[r²SCAN] low-density amorphous structure of InGaZnO4 at 5.24 grams per cubic centimetre, Ga atom (bonded to 4 O at 1.81 to 1.89 Å), non-defective cell, melt-quench realization 5 (remark: such values missed their lab check; a learned potential made the glass): ⁷¹Ga quadrupolar coupling constant C_Q = 11.7 MHz, quadrupolar asymmetry = 0.08